{"compound": "beta-Ga2O3", "space_group": "C2/m", "system": "interstitial H next to interstitial O, net spin 1 μB at charge 0 and 0 μB at charge -1, in a metastable form at charge 0", "method": "DD-r²SCAN + one-dimensional multiphonon theory with HSE06 coupling", "remark": "one charge is never the lowest (negative U); the carrier changes its orbital on the way; the host also self-traps holes; from an extrapolated curve; near or past the s-wave limit, so it only shows fast capture; such values missed their lab check badly, and real capture can be far faster", "direct NMP hole capture cross section, 300 K, charge state -1 [cm²]": 1.3e-13}
{"compound": "wurtzite-structure Zn₀.₆₇Mg₀.₃₃O with 4.17% cation-site occupancy by lanthanum and 2.08% charge-compensating metal-site vacancies", "system": "fully relaxed, one Zn₂₉Mg₁₆La₂O₄₈ SQS, lowest unconstrained polarization switching pathway found for 48 f.u.", "method": "PBEsol", "remark": "not checked against measurements", "ferroelectric switching barrier [meV per formula unit]": 43.2}